First-principles data

rev-vdW-DF2 predicts that SiMe3(NHSiMe3) adsorbed on Ru(0001), with a quarter layer of O in hcp hollows (2×2) (non-dissociative adsorption, θ = 0.99 nm⁻²) has a shortest H_ads–Ru_surf bond distance of 2.04 Å.